r2SCAN predicts that P at the bcc W Σ5 (310)[001] symmetric tilt GB (solute coverage of one atom per 0.79 nm²) (remark: not checked against measurements) has a FS segregation energy with the solute in its most stable site on either fracture surface, substitutional site in bulk W as zero (negative = bound) of -4.72 eV.